hexagonal manganese germanide (Mn₃Ge) in P6₃/mmc, at p = 8 GPa by LDA => DOS near E_F (about ±0.2 eV) 1.481 states/eV per atom, spin polarization near E_F 50.14 %, maximum site-projected spin moment 1.112 μB [measured: Mn3Ge (D0_19, P63/mmc) at ambient pressure: ordered moment 2.4 μB (for Mn, 77 K, composition Mn3.4Ge)]